First-principles data

When Co<sub>2</sub>O<sub>3</sub> (dicobalt trioxide) [R-3] is calculated with r2SCAN+U shifted to the HSE06 gap, the refractive index n (λ → ∞) is 2.56, the high-frequency dielectric constant is 6.54, the refractive index at a wavelength of 589 nm is 2.73, the birefringence in the long-wavelength limit is 0.022, the optical birefringence at 589 nm is 0.009 and the Abbe number is 11.

When cubic zirconium(IV) oxide [Fm-3m] is calculated with r2SCAN shifted to the HSE06 gap, the refractive index n (λ → ∞) is 2.20, the high-frequency dielectric constant is 4.84, the refractive index at a wavelength of 589 nm is 2.25, the Abbe number is 38, the photon energy at which the direct absorption coefficient reaches 1 μm⁻¹ is 5.50 eV and the theoretical absorption edge offset above E<sub>g</sub> is 0.52 eV. Experiment gives it a refractive index of 2.1503 (cubic, at 643.847 nm, 298 K, yttria-stabilised cubic zirconia) and an electronic permittivity of 4.8 (cubic).